hydroxylated monoclinic HfO2(-111) (2.3 terminal and 2.3 bridging OH per nm²) with OH replaced by Cl at 0.8 per nm², recoil ejection of Hf from the surface, out-of-plane outward kick to Hf, surface bonds 6 Hf-O and 1 Hf-Cl, 1.91 Å below the highest atom, 1.31 nm² cell, T 0 K | HSE06 on r2SCAN geometries (remark: not checked against measurements) | frozen-atom removal energy (to take neutral Hf far away with every atom frozen): 25.07 eV